DFT results

According to HISS, H_i in a-In-Ga-O (In:Ga = 2:1) (180-atom sample no. 6, Fermi level at the conduction band minimum, against ½H2) (remark: a learned potential made the glass; not checked against measurements; includes a lasting rearrangement of the glass) has a formation energy at the most stable site (charge -1, as a hydroxyl beside two trapped electrons) of -0.56 eV. According to r²SCAN, H_i in a-In-Si-Zn-O (In:Si:Zn = 3:1:2) (145-atom sample no. 6, Fermi level at the conduction band minimum, against ½H2) (remark: a learned potential made the glass; not checked against measurements) has a formation energy at the most stable site (charge +1) of -1.02 eV and a formation energy at the most stable site (charge -1, counting only the hydride at -1) of 0.69 eV. At the HISS level, hydrogen interstitial (H_i) in amorphous InGaZnO₄ (168-atom sample no. 7, Fermi level at the conduction band minimum, against ½H2) (remark: a learned potential made the glass; not checked against measurements) shows a formation energy at the most stable site (charge +1) of -0.76 eV. According to HISS, hydrogen interstitial (H_i) in amorphous Ga₂O₃ (180-atom sample no. 8, Fermi level at the conduction band minimum, against ½H2) (remark: a learned potential made the glass; not checked against measurements) has a formation energy at the most stable site (charge +1) of 0.36 eV and a formation energy at the most stable site (charge -1, as a hydroxyl beside two trapped electrons) of -0.02 eV. According to r²SCAN, interstitial H in amorphous In-Ti oxide (In:Ti = 5:1) (155-atom sample no. 2, Fermi level at the conduction band minimum, against ½H2) (remark: a learned potential made the glass; not checked against measurements) has a formation energy at the most stable site (charge +1) of -1.32 eV, a formation energy at the most stable site (charge -1, counting only the hydride at -1) of 0.84 eV and a formation energy at the most stable site (charge -1, as a hydroxyl beside two trapped electrons) of 0.14 eV. At the HSE06 (relaxed in HSE06) level, H_i in a-In-W-O (In:W = 14:1) (156-atom sample no. 4, Fermi level at the conduction band minimum, against ½H2) (remark: a learned potential made the glass; not checked against measurements; includes a lasting rearrangement of the glass) shows a formation energy at the most stable site (charge -1, as a hydroxyl beside two trapped electrons) of -0.18 eV. At the HSE06 level, H_i in a-In-Sn-Zn-O (In:Sn:Zn = 4:1:1) (150-atom sample no. 3, Fermi level at the conduction band minimum, against ½H2) (remark: a learned potential made the glass; not checked against measurements; includes a lasting rearrangement of the glass) shows a formation energy at the most stable site (charge -1, as a hydroxyl beside two trapped electrons) of 0.46 eV. According to HSE06 (relaxed in HSE06), interstitial H in amorphous Ga-Zn oxide (Ga:Zn = 1:2) (156-atom sample no. 4, Fermi level at the conduction band minimum, against ½H2) (remark: a learned potential made the glass; not checked against measurements; includes a lasting rearrangement of the glass) has a formation energy at the most stable site (charge -1, as a hydroxyl beside two trapped electrons) of 0.25 eV.